First-principles data

BaSr$_2$Ge$_3$O$_9$ (space group P4/mmm), biaxial ε$_∥$ = +3%, (110) plane / PBEsol / density of states within about 0.4 eV of the Fermi energy 0.194 states/eV per atom / energy relative to the unstrained structure 22.45 meV/atom / mean biaxial stress (tension positive) 10.29 GPa
orthorhombic W$_2$C, biaxial ε$_∥$ = -2.4%, (001) plane / PW91 / density of states within about 0.4 eV of the Fermi energy 0.470 states/eV per atom
PdSi (space group Pmmn) / PBE / density of states within about 0.4 eV of the Fermi energy 0.242 states/eV per atom
Hf$_5$Nb$_3$C$_8$ (space group P4/mmm) / LDA / density of states within about 0.4 eV of the Fermi energy 0.248 states/eV per atom
CsCuI$_3$ (space group C222$_1$), same cell size and shape as CsCuBr$_3$ / PBE+D4 / density of states within about 0.4 eV of the Fermi energy 0.429 states/eV per atom
Zr6TiN7 (space group R-3m), +1.5% biaxial strain in the (0001) plane / PBE / density of states within about 0.4 eV of the Fermi energy 0.337 states/eV per atom
WCr$_3$O$_8$ (space group Cmmm), biaxial ε$_∥$ = +0.8%, (001) plane / PBE / density of states within about 0.4 eV of the Fermi energy 0.246 states/eV per atom / spin polarization ratio near the Fermi energy 81.36 % / highest spin moment of any atom 2.705 μB
CsBa$_2$ (space group P6$_3$/mmc) / PBE / density of states within about 0.4 eV of the Fermi energy 1.508 states/eV per atom
Ti$_3$V$_2$Ge$_3$ (space group P6$_3$/mcm), +1.6% [0001] uniaxial strain, lateral dimensions fixed / r2SCAN / density of states within about 0.4 eV of the Fermi energy 0.686 states/eV per atom / energy relative to the unstrained structure 3.867 meV/atom / uniaxial normal stress (compression negative) 5.288 GPa
Ru3Co2NiAl6 (space group Cmmm) / r2SCAN / density of states within about 0.4 eV of the Fermi energy 0.509 states/eV per atom
ZrTi2NbSi8 (space group Pm), +1% uniaxial strain along [100] / r2SCAN / density of states within about 0.4 eV of the Fermi energy 0.330 states/eV per atom / energy relative to the unstrained structure 1.034 meV/atom / uniaxial normal stress (compression negative) 2.115 GPa
BaCuF$_4$ (space group Cmc2$_1$), -3% [001] uniaxial strain / LDA (remark: doubtful: this method may have relaxed the cell to another structure than the given one) / density of states within about 0.4 eV of the Fermi energy 0.293 states/eV per atom / energy relative to the unstrained structure 3.373 meV/atom / uniaxial normal stress (compression negative) -3.011 GPa